Relaxed structures from a DFT study of an As vacancy near the interface of pseudomorphic In0.5Ga0.5P on GaAs(001)

They can include metastable forms and reference structures, such as a clean host or a free molecule. Learned potentials proposed many of the starting structures, and made any amorphous part.

A periodic cell (As47Ga76In20P48, charge +1), relaxed in r2SCAN:
191
Lattice="11.3359 0 0 0 11.3359 0 0 0 33.8213" pbc="T T T"
Ga 2.812 2.835 0.631
Ga 8.478 2.839 0.63
Ga 2.81 8.509 0.63
Ga 8.477 8.502 0.632
Ga 5.642 0.001 0.667
Ga 11.315 0.002 0.661
Ga 5.647 5.67 0.661
Ga 11.304 5.672 0.669
As 1.381 1.439 2.072
As 7.046 1.446 2.069
As 4.239 4.234 2.067
As 9.887 4.24 2.082
As 1.38 7.112 2.068
As 7.043 7.109 2.075
As 4.232 9.903 2.079
As 9.906 9.901 2.066
Ga 8.469 11.334 3.448
Ga 2.801 0.003 3.474
Ga 5.636 2.836 3.503
Ga 11.308 2.844 3.49
Ga 2.81 5.674 3.453
Ga 8.447 5.669 3.484
Ga 5.633 8.499 3.506
Ga 11.303 8.501 3.498
As 4.212 1.424 4.915
As 9.88 1.421 4.883
As 1.399 4.263 4.891
As 7.003 4.275 4.944
As 4.209 7.073 4.914
As 9.881 7.078 4.904
As 1.396 9.909 4.915
As 7.055 9.931 4.895
Ga 5.635 0.003 6.309
Ga 8.443 2.825 6.285
Ga 2.83 2.886 6.324
Ga 0.007 5.694 6.299
Ga 2.806 8.476 6.344
Ga 8.457 8.499 6.302
Ga 11.285 11.326 6.282
Ga 5.548 5.662 6.406
As 1.433 1.398 7.704
As 7.032 1.438 7.731
As 9.873 4.292 7.693
As 7.05 7.079 7.736
As 4.228 9.916 7.733
As 9.869 9.937 7.709
As 1.385 7.063 7.785
As 4.064 4.304 7.9
Ga 11.067 2.595 8.887
Ga 5.632 2.888 9.131
Ga 5.619 8.473 9.142
Ga 11.284 8.522 9.101
Ga 8.437 11.323 9.125
Ga 8.481 5.695 9.165
Ga 2.803 11.298 9.165
Ga 2.472 5.597 9.502
As 4.27 1.399 10.529
As 9.972 7.063 10.543
As 9.885 1.384 10.584
As 7.086 4.248 10.559
As 4.199 7.056 10.568
As 1.413 9.873 10.558
As 7.078 9.874 10.553
Ga 0.376 5.61 11.615
Ga 5.687 5.695 11.946
Ga 0.028 11.301 11.949
Ga 8.544 2.89 11.993
Ga 2.882 8.514 12.012
Ga 8.544 8.479 11.975
Ga 5.72 11.329 11.99
Ga 3.068 2.643 12.197
As 10.11 4.326 13.212
As 1.453 7.052 13.341
As 1.409 1.392 13.399
As 7.138 1.427 13.379
As 4.296 4.301 13.417
As 7.12 7.074 13.376
As 4.29 9.945 13.401
As 9.932 9.927 13.381
Ga 8.619 5.669 14.731
Ga 8.532 0.007 14.832
Ga 5.727 2.828 14.805
Ga 0.008 2.883 14.759
Ga 2.836 5.693 14.842
Ga 0.023 8.48 14.751
Ga 5.709 8.502 14.79
Ga 2.88 11.328 14.852
As 4.296 1.45 16.222
As 9.966 1.457 16.196
As 1.431 4.23 16.216
As 7.161 4.252 16.167
As 4.296 7.112 16.213
As 9.966 7.104 16.199
As 1.427 9.881 16.197
As 7.106 9.902 16.216
Ga 0.03 0.005 17.602
Ga 5.698 0.001 17.626
Ga 8.536 2.84 17.645
Ga 0.028 5.671 17.62
Ga 5.723 5.672 17.594
Ga 8.534 8.502 17.646
Ga 2.863 2.843 17.659
Ga 2.864 8.505 17.654
P 1.499 1.334 18.934
P 7.169 1.343 18.934
P 4.239 4.344 18.925
P 9.889 4.34 18.941
P 1.498 7.006 18.938
P 7.172 7.005 18.935
P 4.22 10.007 18.941
P 9.893 10.009 18.929
Ga 2.855 0.004 20.383
Ga 8.527 0.004 20.375
In 0.023 2.833 20.36
In 5.693 2.837 20.363
Ga 2.867 5.673 20.373
Ga 8.526 5.671 20.383
In 0.023 8.507 20.361
In 5.692 8.501 20.361
P 4.139 1.436 21.782
P 9.807 1.435 21.782
P 1.573 4.243 21.774
P 7.234 4.244 21.784
P 4.14 7.103 21.783
P 9.807 7.105 21.782
P 1.565 9.912 21.784
P 7.236 9.912 21.778
In 0.013 0.002 23.199
In 5.683 0.001 23.196
Ga 2.849 2.839 23.218
Ga 8.516 2.837 23.219
In 0.018 5.669 23.192
In 5.682 5.67 23.2
Ga 2.848 8.506 23.219
Ga 8.516 8.507 23.218
P 1.544 1.425 24.625
P 7.211 1.423 24.625
P 4.143 4.255 24.627
P 9.813 4.256 24.624
P 1.544 7.091 24.624
P 7.212 7.093 24.625
P 4.144 9.924 24.626
P 9.811 9.924 24.627
Ga 2.839 0.004 26.043
Ga 8.506 0.004 26.044
Ga 2.838 5.672 26.044
Ga 8.508 5.672 26.042
In 0.005 2.836 26.057
In 5.673 2.835 26.058
In 0.005 8.503 26.057
In 5.672 8.504 26.058
P 4.133 1.411 27.471
P 9.802 1.411 27.47
P 1.534 4.269 27.469
P 7.202 4.269 27.469
P 4.133 7.078 27.471
P 9.802 7.079 27.471
P 1.534 9.936 27.469
P 7.202 9.937 27.469
In 5.663 0.002 28.918
In 11.33 0.001 28.918
Ga 2.829 2.838 28.868
Ga 8.497 2.838 28.867
In 5.662 5.669 28.919
In 11.331 5.67 28.918
Ga 2.829 8.505 28.868
Ga 8.497 8.506 28.867
P 1.538 1.449 30.313
P 7.207 1.448 30.314
P 4.107 4.231 30.317
P 9.778 4.23 30.314
P 1.538 7.116 30.314
P 7.206 7.117 30.313
P 4.11 9.898 30.314
P 9.777 9.899 30.315
Ga 2.819 0.003 31.706
Ga 8.486 0.003 31.71
Ga 2.817 5.672 31.713
Ga 8.487 5.671 31.706
In 5.653 2.835 31.753
In 11.321 2.836 31.753
In 5.653 8.503 31.753
In 11.32 8.503 31.753
P 4.17 1.33 33.161
P 9.838 1.333 33.163
P 1.454 4.345 33.168
P 7.127 4.346 33.158
P 4.17 7.002 33.163
P 9.836 7.001 33.16
P 1.459 10.014 33.158
P 7.125 10.013 33.164

A periodic cell (As47Ga76In20P48, charge +1), relaxed in r2SCAN:
191
Lattice="11.3359 0 0 0 11.3359 0 0 0 33.8213" pbc="T T T"
Ga 2.834 2.835 0.621
Ga 8.498 2.834 0.618
Ga 2.835 8.506 0.617
Ga 8.503 8.502 0.62
Ga 5.667 0.002 0.654
Ga 0 5.669 0.655
Ga 5.672 5.67 0.651
Ga -0.001 11.333 0.651
As 1.405 1.435 2.059
As 7.073 1.439 2.062
As 4.267 4.232 2.059
As 9.926 4.229 2.059
As 1.408 7.112 2.059
As 7.075 7.107 2.062
As 4.262 9.899 2.062
As 9.93 9.898 2.062
Ga 2.836 0.004 3.448
Ga 2.846 5.68 3.439
Ga 8.505 5.67 3.448
Ga 8.497 11.332 3.448
Ga 5.666 2.834 3.49
Ga 11.325 2.823 3.482
Ga -0.001 8.5 3.49
Ga 5.673 8.508 3.489
As 4.246 1.41 4.897
As 9.908 1.403 4.898
As 1.422 4.26 4.861
As 7.091 4.259 4.895
As 4.253 7.085 4.897
As 9.915 7.078 4.897
As 1.422 9.929 4.895
As 7.09 9.928 4.898
Ga 5.669 0.001 6.312
Ga 8.481 2.814 6.306
Ga 2.819 2.85 6.273
Ga 0.016 5.654 6.277
Ga 5.691 5.69 6.307
Ga 2.856 8.526 6.303
Ga 8.502 8.503 6.309
Ga 11.315 11.316 6.31
As 1.448 1.407 7.718
As 7.067 1.418 7.748
As 4.268 4.22 7.715
As 9.907 4.281 7.718
As 1.386 7.103 7.715
As 7.103 7.088 7.747
As 4.253 9.936 7.747
As 9.919 9.9 7.748
Ga 3.063 5.897 8.947
Ga 11.116 2.614 8.959
Ga 5.695 8.529 9.142
Ga 8.477 11.311 9.143
Ga 2.852 0.015 9.193
Ga 5.653 2.817 9.193
Ga 8.518 5.686 9.194
Ga 11.318 8.486 9.193
As 9.888 1.388 10.609
As 4.118 1.552 10.614
As 7.085 4.249 10.567
As 10.055 6.951 10.616
As 4.283 7.119 10.607
As 1.416 9.917 10.567
As 7.085 9.918 10.593
Ga 2.527 3.138 11.901
Ga 0.308 5.356 11.897
Ga 5.611 0.057 11.981
Ga 8.496 2.861 12.014
Ga 5.673 5.641 12.009
Ga 8.56 8.444 11.985
Ga 2.807 8.507 12.013
Ga 0.026 11.33 12.01
As 7.081 1.411 13.389
As 1.419 1.463 13.371
As 4.191 4.264 13.372
As 9.967 4.258 13.371
As 1.425 7.023 13.372
As 7.097 7.075 13.389
As 4.243 9.935 13.389
As 9.916 9.919 13.39
Ga 2.836 0.026 14.817
Ga 5.64 2.832 14.772
Ga 11.313 2.813 14.811
Ga 8.526 5.67 14.817
Ga 5.673 8.508 14.792
Ga 11.333 8.475 14.772
Ga 8.495 11.33 14.836
Ga 2.854 5.69 14.855
As 4.257 1.445 16.221
As 9.916 1.426 16.235
As 1.404 4.229 16.215
As 7.071 4.229 16.19
As 4.276 7.121 16.234
As 9.935 7.102 16.221
As 1.405 9.896 16.191
As 7.072 9.897 16.224
Ga 5.664 0.003 17.627
Ga 0.005 5.661 17.627
Ga 5.68 5.669 17.621
Ga 11.334 11.322 17.621
Ga 2.825 2.841 17.66
Ga 8.487 2.833 17.655
Ga 2.834 8.515 17.655
Ga 8.504 8.499 17.661
P 1.47 1.327 18.942
P 7.134 1.334 18.949
P 4.2 4.337 18.941
P 9.857 4.334 18.942
P 1.474 7.006 18.941
P 7.144 6.999 18.949
P 4.193 10.008 18.949
P 9.864 9.998 18.949
Ga 2.831 0.003 20.389
Ga 8.501 0 20.386
In 5.663 2.836 20.371
In 11.332 2.831 20.361
Ga 2.836 5.671 20.381
Ga 8.504 5.666 20.389
In 0.001 8.498 20.371
In 5.667 8.501 20.365
P 4.117 1.432 21.791
P 9.787 1.43 21.788
P 1.547 4.237 21.781
P 7.215 4.237 21.79
P 4.12 7.099 21.788
P 9.788 7.096 21.792
P 1.547 9.906 21.79
P 7.215 9.905 21.787
In 5.667 0 23.199
In 11.335 0 23.2
Ga 2.83 2.836 23.22
Ga 8.501 2.833 23.222
In 0.002 5.665 23.199
In 5.667 5.669 23.2
Ga 2.834 8.502 23.222
Ga 8.501 8.502 23.222
P 1.533 1.419 24.628
P 7.201 1.417 24.629
P 9.802 4.25 24.628
P 4.132 4.251 24.628
P 1.534 7.085 24.628
P 7.201 7.086 24.629
P 4.133 9.918 24.629
P 9.801 9.918 24.629
Ga 2.833 0.001 26.042
Ga 8.501 0 26.043
Ga 2.834 5.669 26.043
Ga 8.502 5.668 26.042
In 5.667 2.835 26.056
In 11.335 2.834 26.057
In -0.001 8.502 26.056
In 5.667 8.502 26.057
P 4.133 1.406 27.47
P 9.801 1.405 27.47
P 1.534 4.263 27.469
P 7.201 4.263 27.469
P 4.133 7.074 27.47
P 9.801 7.073 27.47
P 1.534 9.931 27.469
P 7.202 9.931 27.47
In -0.001 0 28.914
In 5.667 0.001 28.913
Ga 2.833 2.835 28.863
Ga 8.501 2.834 28.864
In 0 5.668 28.914
In 5.668 5.669 28.914
Ga 2.834 8.503 28.864
Ga 8.502 8.502 28.863
P 1.548 1.444 30.31
P 7.216 1.443 30.31
P 4.118 4.226 30.31
P 9.788 4.226 30.31
P 1.549 7.11 30.31
P 7.217 7.111 30.31
P 4.119 9.894 30.31
P 9.787 9.893 30.311
Ga 2.834 0.002 31.7
Ga 8.501 0 31.701
In -0.001 2.834 31.746
In 5.667 2.835 31.744
Ga 2.835 5.669 31.702
Ga 8.503 5.668 31.7
In 0 8.502 31.744
In 5.669 8.503 31.745
P 4.189 1.329 33.155
P 9.857 1.327 33.155
P 1.478 4.341 33.156
P 7.146 4.341 33.151
P 4.191 6.997 33.155
P 9.858 6.995 33.155
P 1.478 10.009 33.151
P 7.146 10.009 33.156

A periodic cell (As47Ga76In20P48, charge +3), relaxed in r2SCAN:
191
Lattice="11.3359 0 0 0 11.3359 0 0 0 33.8213" pbc="T T T"
Ga 2.834 2.858 0.633
Ga 8.495 2.86 0.633
Ga 2.829 8.529 0.631
Ga 8.502 8.529 0.634
Ga 5.666 0.029 0.668
Ga 11.334 0.025 0.662
Ga 5.665 5.692 0.661
Ga 11.332 5.704 0.67
As 1.402 1.464 2.064
As 7.068 1.471 2.077
As 4.262 4.258 2.069
As 9.925 4.26 2.063
As 7.07 7.133 2.063
As 1.396 7.153 2.078
As 4.254 9.93 2.067
As 9.928 9.932 2.071
Ga 2.825 5.699 3.45
Ga 2.832 0.036 3.465
Ga 8.506 0.037 3.466
Ga 5.665 2.868 3.518
Ga 11.332 2.863 3.497
Ga 8.504 5.703 3.457
Ga 5.67 8.537 3.493
Ga 0.001 8.561 3.527
As 4.229 1.449 4.913
As 9.92 1.45 4.91
As 1.419 4.286 4.889
As 7.109 4.287 4.909
As 4.235 7.114 4.879
As 9.914 7.113 4.897
As 1.405 10.018 4.941
As 7.086 9.964 4.891
Ga 5.665 0.035 6.309
Ga 2.78 2.842 6.329
Ga 8.528 2.863 6.346
Ga 5.68 5.719 6.282
Ga 11.31 5.666 6.299
Ga 8.506 8.55 6.303
Ga 2.843 8.562 6.287
Ga 0.007 0.124 6.411
As 7.085 1.443 7.729
As 4.275 4.237 7.7
As 1.373 7.137 7.69
As 7.065 7.139 7.703
As 4.232 9.972 7.727
As 9.928 9.955 7.732
As 9.941 4.286 7.778
As 1.358 1.615 7.903
Ga 3.083 5.948 8.877
Ga 2.779 0.037 9.133
Ga 8.531 0.049 9.142
Ga 8.48 5.725 9.105
Ga 5.684 8.571 9.125
Ga 5.706 2.865 9.164
Ga 11.307 8.524 9.165
Ga 0.056 3.204 9.506
As 4.279 1.393 10.526
As 9.944 7.036 10.541
As 9.948 1.473 10.565
As 7.13 4.251 10.553
As 4.291 7.127 10.579
As 1.417 9.916 10.555
As 7.133 9.922 10.552
Ga 0.056 5.284 11.599
Ga 11.305 11.315 11.95
Ga 8.488 2.785 12.018
Ga 5.706 5.643 11.95
Ga 2.778 8.458 11.997
Ga 8.528 8.457 11.971
Ga 5.678 11.278 11.986
Ga 3.046 2.582 12.209
As 1.355 6.874 13.203
As 9.94 4.231 13.332
As 1.377 1.352 13.418
As 7.073 1.36 13.399
As 4.266 4.275 13.396
As 7.093 7.057 13.379
As 4.229 9.877 13.377
As 9.918 9.892 13.376
Ga 0.004 8.377 14.686
Ga 5.675 2.79 14.807
Ga 11.311 2.832 14.795
Ga 8.526 5.64 14.795
Ga 2.782 5.658 14.803
Ga 5.662 8.469 14.788
Ga 8.503 11.291 14.836
Ga 2.838 11.273 14.851
As 4.253 1.404 16.217
As 9.928 1.404 16.206
As 1.404 4.199 16.212
As 7.091 4.205 16.194
As 4.244 7.068 16.19
As 9.936 7.069 16.195
As 1.385 9.802 16.163
As 7.068 9.86 16.214
Ga 5.662 5.634 17.608
Ga 11.333 5.636 17.624
Ga 8.504 8.466 17.649
Ga 5.666 11.303 17.627
Ga 11.334 11.277 17.596
Ga 2.827 2.802 17.663
Ga 8.502 2.8 17.659
Ga 2.828 8.463 17.651
P 1.466 1.285 18.92
P 7.138 1.305 18.938
P 4.193 4.307 18.932
P 9.858 4.308 18.936
P 1.468 6.97 18.939
P 7.136 6.968 18.926
P 4.185 9.971 18.931
P 9.86 9.97 18.93
In 5.667 2.81 20.368
In 11.335 2.797 20.355
Ga 2.833 5.642 20.39
Ga 8.496 5.642 20.388
In 5.666 8.474 20.359
In 11.334 8.477 20.367
Ga 2.83 11.306 20.387
Ga 8.502 11.31 20.387
P 4.112 1.411 21.778
P 9.783 1.411 21.78
P 1.542 4.208 21.774
P 7.21 4.216 21.783
P 4.116 7.081 21.78
P 9.78 7.08 21.779
P 1.542 9.883 21.783
P 7.21 9.882 21.777
Ga 2.83 2.816 23.228
Ga 8.5 2.818 23.229
In 11.334 5.649 23.196
In 5.665 5.653 23.203
Ga 2.832 8.486 23.229
Ga 8.498 8.487 23.228
In 5.666 11.32 23.198
In 11.334 11.32 23.203
P 1.528 1.405 24.626
P 7.195 1.405 24.623
P 4.127 4.242 24.623
P 9.796 4.243 24.624
P 1.527 7.071 24.622
P 7.196 7.074 24.625
P 4.128 9.911 24.623
P 9.795 9.911 24.624
In 5.665 2.829 26.062
In 11.333 2.829 26.063
Ga 2.83 5.662 26.053
Ga 8.499 5.664 26.054
In 5.666 8.498 26.062
In 11.334 8.496 26.061
Ga 2.831 11.331 26.055
Ga 8.498 11.331 26.054
P 4.128 1.409 27.47
P 9.796 1.409 27.469
P 1.527 4.261 27.469
P 7.196 4.262 27.469
P 4.127 7.077 27.468
P 9.796 7.077 27.469
P 1.527 9.929 27.47
P 7.195 9.93 27.469
In 5.665 0.006 28.923
In 11.333 0.007 28.924
Ga 2.83 2.84 28.878
Ga 8.499 2.84 28.879
In 5.665 5.675 28.923
In 11.333 5.674 28.923
Ga 2.831 8.508 28.878
Ga 8.498 8.508 28.878
P 1.541 1.454 30.316
P 7.21 1.451 30.313
P 4.113 4.24 30.313
P 9.783 4.239 30.314
P 1.542 7.119 30.313
P 7.209 7.121 30.314
P 4.114 9.907 30.313
P 9.781 9.908 30.313
Ga 2.831 0.017 31.716
Ga 8.499 0.017 31.717
Ga 2.831 5.685 31.717
Ga 8.498 5.685 31.715
In 5.665 2.851 31.754
In 11.334 2.855 31.761
In 5.667 8.52 31.758
In 11.334 8.519 31.753
P 4.187 1.35 33.16
P 9.852 1.351 33.161
P 1.474 4.366 33.168
P 7.139 4.36 33.158
P 4.184 7.019 33.161
P 9.853 7.021 33.159
P 1.472 10.029 33.158
P 7.141 10.03 33.164

A periodic cell (As47Ga76In20P48, charge +3), relaxed in r2SCAN:
191
Lattice="11.3359 0 0 0 11.3359 0 0 0 33.8213" pbc="T T T"
Ga 2.868 2.829 0.637
Ga 8.525 2.831 0.629
Ga 2.857 8.499 0.629
Ga 8.53 8.499 0.636
Ga 5.694 0.001 0.666
Ga 0.024 5.668 0.666
Ga 5.695 5.664 0.664
Ga 0.025 11.33 0.665
As 1.433 1.434 2.064
As 7.105 1.437 2.071
As 4.307 4.221 2.077
As 9.955 4.227 2.063
As 1.432 7.108 2.07
As 7.104 7.099 2.068
As 4.287 9.895 2.062
As 9.962 9.893 2.076
Ga 2.863 5.659 3.449
Ga 2.868 0.002 3.457
Ga 8.538 0.004 3.466
Ga 0.028 2.83 3.497
Ga 5.726 2.836 3.527
Ga 8.537 5.666 3.465
Ga 0.033 8.5 3.518
Ga 5.702 8.505 3.493
As 4.28 1.411 4.897
As 9.952 1.417 4.91
As 7.178 4.243 4.941
As 1.446 4.258 4.889
As 4.28 7.068 4.879
As 9.951 7.062 4.913
As 1.448 9.948 4.909
As 7.125 9.925 4.891
Ga 5.714 0.005 6.306
Ga 2.83 2.809 6.296
Ga 0.006 5.616 6.333
Ga 5.727 5.678 6.29
Ga 2.883 8.515 6.279
Ga 8.535 8.5 6.306
Ga 0.028 0.028 6.351
Ga 8.623 2.842 6.407
As 7.119 1.429 7.732
As 4.299 4.21 7.69
As 1.401 7.112 7.7
As 7.136 7.069 7.727
As 4.301 9.901 7.703
As 9.942 9.921 7.729
As 1.451 1.443 7.779
As 10.113 4.193 7.902
Ga 3.112 5.919 8.877
Ga 8.549 0.03 9.142
Ga 8.537 5.615 9.133
Ga 5.735 8.521 9.125
Ga 2.889 11.316 9.105
Ga 5.688 2.807 9.166
Ga 0.03 8.541 9.164
Ga 0.367 2.893 9.507
As 4.199 1.445 10.541
As 9.892 7.116 10.525
As 9.972 1.449 10.565
As 7.081 4.252 10.555
As 4.29 7.127 10.579
As 1.417 9.964 10.553
As 7.087 9.968 10.552
Ga 2.449 2.892 11.604
Ga 5.622 0.027 11.968
Ga 8.479 2.804 11.954
Ga 5.623 5.613 11.993
Ga 2.808 8.541 11.954
Ga 8.443 8.513 11.989
Ga 11.286 11.323 12.014
Ga 11.085 5.879 12.201
As 4.042 4.194 13.204
As 1.391 1.436 13.333
As 7.054 1.414 13.376
As 9.857 4.216 13.417
As 1.437 7.098 13.395
As 7.038 7.061 13.377
As 4.225 9.931 13.379
As 9.864 9.911 13.398
Ga 5.542 2.84 14.687
Ga 2.805 0.026 14.795
Ga 8.457 0.001 14.836
Ga 11.333 2.81 14.795
Ga 2.823 5.617 14.803
Ga 5.634 8.497 14.788
Ga 11.291 8.51 14.806
Ga 8.438 5.673 14.85
As 4.223 1.447 16.195
As 9.894 1.438 16.206
As 1.375 4.228 16.213
As 6.978 4.21 16.163
As 4.222 7.09 16.19
As 9.894 7.099 16.217
As 1.38 9.915 16.194
As 7.036 9.893 16.214
Ga 5.631 0.004 17.615
Ga 11.301 0.002 17.624
Ga 8.443 2.832 17.63
Ga 5.629 5.663 17.617
Ga 11.303 5.662 17.628
Ga 2.799 8.497 17.642
Ga 2.802 2.833 17.659
Ga 8.469 8.501 17.662
P 1.444 1.328 18.937
P 7.107 1.331 18.931
P 4.164 4.333 18.938
P 9.814 4.329 18.919
P 1.443 6.999 18.933
P 7.109 6.992 18.932
P 4.161 10 18.925
P 9.835 10.001 18.937
Ga 8.475 0.001 20.387
In 5.642 2.835 20.367
In 11.299 2.835 20.356
Ga 2.807 5.668 20.39
Ga 8.472 5.664 20.388
In 5.64 8.502 20.358
In 11.311 8.502 20.368
Ga 2.808 11.33 20.388
P 4.099 1.426 21.779
P 9.766 1.429 21.78
P 1.52 4.23 21.775
P 7.195 4.23 21.784
P 4.099 7.098 21.78
P 9.766 7.094 21.778
P 1.528 9.898 21.784
P 7.194 9.898 21.777
In 11.319 0 23.201
Ga 2.815 2.83 23.225
Ga 8.486 2.832 23.232
In 5.651 5.669 23.201
In 11.318 5.667 23.201
Ga 2.819 8.499 23.231
Ga 8.485 8.499 23.226
In 5.653 11.335 23.201
P 1.523 1.41 24.625
P 7.192 1.409 24.626
P 4.122 4.246 24.621
P 9.792 4.247 24.625
P 1.524 7.077 24.625
P 7.192 7.078 24.624
P 4.125 9.915 24.624
P 9.791 9.915 24.622
In 5.662 2.834 26.061
In 11.331 2.833 26.063
Ga 2.828 5.664 26.053
Ga 8.496 5.665 26.055
In 5.663 8.501 26.062
In 11.33 8.501 26.062
Ga 2.829 11.333 26.054
Ga 8.497 11.332 26.055
P 4.135 1.402 27.468
P 9.803 1.401 27.469
P 1.535 4.254 27.47
P 7.202 4.254 27.471
P 4.135 7.069 27.467
P 9.803 7.07 27.469
P 1.535 9.923 27.47
P 7.203 9.922 27.47
In 0.006 -0.001 28.924
Ga 2.839 2.83 28.878
Ga 8.509 2.83 28.879
In 0.006 5.666 28.923
In 5.674 5.667 28.923
Ga 2.841 8.497 28.878
Ga 8.508 8.498 28.878
In 5.674 11.334 28.923
P 1.559 1.436 30.315
P 7.228 1.434 30.314
P 4.131 4.222 30.312
P 9.802 4.221 30.315
P 1.56 7.102 30.314
P 7.227 7.103 30.314
P 4.132 9.889 30.313
P 9.799 9.89 30.312
Ga 2.851 5.665 31.716
Ga 8.519 5.665 31.715
Ga 2.851 11.332 31.715
Ga 8.519 11.332 31.717
In 0.02 2.833 31.762
In 5.684 2.833 31.754
In 0.016 8.5 31.754
In 5.685 8.501 31.759
P 4.214 1.323 33.158
P 9.88 1.322 33.161
P 1.504 4.336 33.168
P 7.166 4.335 33.158
P 4.212 6.991 33.161
P 9.879 6.993 33.159
P 1.497 10.002 33.158
P 7.168 10.003 33.165

A periodic cell (As47Ga76In20P48, charge +2, net moment 1 μB), relaxed in r2SCAN:
191
Lattice="11.3359 0 0 0 11.3359 0 0 0 33.8213" pbc="T T T"
Ga 2.867 2.83 0.638
Ga 8.524 2.832 0.63
Ga 2.856 8.5 0.629
Ga 8.528 8.501 0.636
Ga 5.693 0.002 0.667
Ga 0.022 5.669 0.666
Ga 5.693 5.665 0.665
Ga 0.024 11.33 0.666
As 1.432 1.434 2.067
As 7.104 1.437 2.074
As 4.306 4.221 2.08
As 9.953 4.228 2.066
As 1.431 7.108 2.072
As 7.103 7.1 2.07
As 4.286 9.896 2.065
As 9.96 9.893 2.078
Ga 2.862 5.66 3.448
Ga 2.867 0.003 3.456
Ga 8.537 0.004 3.466
Ga 0.026 2.83 3.496
Ga 5.724 2.836 3.526
Ga 8.535 5.667 3.464
Ga 0.032 8.501 3.517
Ga 5.701 8.505 3.492
As 4.279 1.411 4.901
As 9.951 1.416 4.913
As 7.177 4.243 4.943
As 1.445 4.258 4.891
As 4.28 7.068 4.881
As 9.949 7.064 4.914
As 1.447 9.948 4.912
As 7.124 9.925 4.894
Ga 0.028 0.028 6.349
Ga 5.713 0.006 6.306
Ga 2.828 2.81 6.295
Ga 0.005 5.617 6.33
Ga 5.727 5.679 6.288
Ga 2.884 8.515 6.278
Ga 8.535 8.501 6.306
Ga 8.622 2.842 6.405
As 7.119 1.428 7.734
As 4.299 4.21 7.691
As 1.401 7.111 7.701
As 7.135 7.069 7.729
As 4.302 9.9 7.706
As 9.942 9.921 7.732
As 1.449 1.445 7.783
As 10.11 4.196 7.901
Ga 3.112 5.918 8.877
Ga 8.55 0.031 9.142
Ga 8.537 5.616 9.131
Ga 5.735 8.519 9.124
Ga 2.887 11.318 9.103
Ga 5.689 2.808 9.165
Ga 0.031 8.541 9.164
Ga 0.363 2.901 9.505
As 4.199 1.446 10.542
As 9.897 7.111 10.527
As 9.972 1.45 10.567
As 7.082 4.252 10.557
As 4.29 7.126 10.581
As 1.418 9.964 10.556
As 7.089 9.965 10.553
Ga 2.453 2.895 11.61
Ga 5.623 0.026 11.968
Ga 8.481 2.806 11.952
Ga 5.625 5.613 11.991
Ga 2.807 8.54 11.953
Ga 8.447 8.511 11.991
Ga 11.287 11.325 12.01
Ga 11.095 5.868 12.194
As 4.047 4.194 13.209
As 1.393 1.436 13.335
As 7.056 1.414 13.377
As 9.86 4.217 13.418
As 1.436 7.095 13.395
As 7.041 7.06 13.379
As 4.226 9.93 13.38
As 9.867 9.911 13.399
Ga 5.546 2.838 14.688
Ga 2.808 0.025 14.795
Ga 8.459 0.001 14.834
Ga 11.334 2.81 14.795
Ga 2.825 5.618 14.803
Ga 5.636 8.497 14.787
Ga 11.292 8.51 14.805
Ga 8.44 5.674 14.85
As 4.225 1.445 16.198
As 9.896 1.437 16.208
As 1.378 4.227 16.215
As 6.982 4.209 16.165
As 4.225 7.09 16.193
As 9.897 7.098 16.219
As 1.382 9.913 16.195
As 7.039 9.892 16.215
Ga 5.634 0.002 17.613
Ga 11.303 0 17.622
Ga 8.445 2.831 17.629
Ga 5.631 5.663 17.615
Ga 11.305 5.661 17.627
Ga 2.801 8.496 17.64
Ga 2.804 2.832 17.657
Ga 8.47 8.501 17.661
P 1.446 1.328 18.938
P 7.108 1.33 18.933
P 4.167 4.332 18.94
P 9.817 4.327 18.922
P 1.445 6.999 18.934
P 7.11 6.992 18.933
P 4.164 9.998 18.927
P 9.837 10 18.939
Ga 8.476 0 20.384
In 5.643 2.834 20.367
In 11.301 2.834 20.356
Ga 2.809 5.667 20.386
Ga 8.474 5.664 20.384
In 5.641 8.502 20.359
In 11.313 8.501 20.367
Ga 2.809 11.33 20.385
P 4.1 1.424 21.781
P 9.767 1.427 21.782
P 1.522 4.231 21.777
P 7.196 4.231 21.785
P 4.1 7.096 21.781
P 9.767 7.092 21.779
P 1.529 9.899 21.785
P 7.195 9.899 21.779
In 11.32 0 23.201
Ga 2.815 2.83 23.221
Ga 8.486 2.831 23.228
In 5.652 5.668 23.201
In 11.319 5.667 23.201
Ga 2.819 8.499 23.227
Ga 8.486 8.499 23.223
In 5.653 11.334 23.201
P 1.524 1.412 24.626
P 7.192 1.411 24.627
P 4.122 4.245 24.622
P 9.792 4.246 24.627
P 1.524 7.079 24.626
P 7.192 7.08 24.626
P 4.124 9.914 24.626
P 9.791 9.914 24.624
In 5.662 2.834 26.061
In 11.331 2.833 26.062
Ga 2.828 5.664 26.05
Ga 8.496 5.665 26.052
In 5.663 8.501 26.062
In 11.33 8.501 26.062
Ga 2.829 11.333 26.051
Ga 8.497 11.332 26.051
P 4.134 1.401 27.47
P 9.802 1.4 27.47
P 1.534 4.256 27.471
P 7.202 4.256 27.472
P 4.134 7.068 27.469
P 9.802 7.069 27.471
P 1.534 9.925 27.472
P 7.202 9.924 27.471
In 0.005 -0.001 28.924
In 5.673 -0.001 28.922
Ga 2.838 2.831 28.875
Ga 8.508 2.83 28.876
In 0.005 5.666 28.923
In 5.673 5.667 28.923
Ga 2.84 8.498 28.875
Ga 8.507 8.499 28.875
P 1.558 1.438 30.316
P 7.227 1.436 30.315
P 4.129 4.222 30.314
P 9.8 4.22 30.317
P 1.559 7.104 30.315
P 7.226 7.105 30.316
P 4.131 9.888 30.314
P 9.797 9.889 30.314
Ga 2.85 5.665 31.715
Ga 8.517 5.666 31.713
Ga 2.85 11.333 31.713
Ga 8.517 11.333 31.714
In 0.018 2.833 31.762
In 5.683 2.833 31.754
In 0.015 8.501 31.754
In 5.684 8.502 31.759
P 4.212 1.324 33.16
P 9.878 1.322 33.163
P 1.502 4.337 33.17
P 7.165 4.336 33.159
P 4.21 6.991 33.162
P 9.878 6.993 33.161
P 1.496 10.004 33.159
P 7.167 10.005 33.166
